Calculated properties

According to r2SCAN meta-GGA, Li$_2$YBiTe$_4$ in P2/m has a hole effective mass (harmonic mean over directions) of 0.292 m0.
At the DFT-LDA level, Al$_3$As$_2$Sb in Imm2 shows an electron band mass of 0.33 m0.
According to DFT (PBEsol), Sn2Ge2Te5Se3 in P1 has a maximum zone-centre vibrational frequency of the computational cell of 270.5 cm-1 and a mixing enthalpy with respect to P$\bar{4}$2c SnGeSe$_4$ and P$\bar{4}$2c SnGeTe$_4$ of 4.570 meV/atom.
At the HSE06 hybrid DFT level, ordered Sn$_{0.375}$Si$_{0.375}$Ge$_{0.25}$ in Cm shows a cell volume per atom of 26.0 Å³ per atom.
According to DFT (PBEsol), AgAuZnGeTe4 in I-4 (on the lattice of AgAuCdGeTe4) has a lowest optical phonon frequency at Γ (imaginary shown as negative) of 29.84 cm-1.
At the HISS+SOC level, Pb2Si3Ge5 in R3m shows a theoretical bandgap energy of 0.00 eV.
According to SG4, RbNaMg2P2 in P4mm has an elastic stiffness constant C$_{13}$ of 15.10 GPa, an elastic stiffness constant C$_{33}$ of 24.90 GPa, an elastic stiffness constant C$_{44}$ of 10.22 GPa, a Voigt-Reuss-Hill Poisson ratio ν$_{VRH}$ of 0.233, a longitudinal sound velocity v$_l$ (polycrystalline) of 4.367 km/s and an isotropic aggregate V$_S$ of 2.577 km/s.
According to r2SCAN meta-GGA, Mg$_2$Cd$_3$HgTe$_6$ in P3m1 has a hole effective mass (harmonic mean over directions) of 0.228 m0.